Zr2Pt3Se10 (No. 12) / rVV10 / volume 24.0 Å^3/atom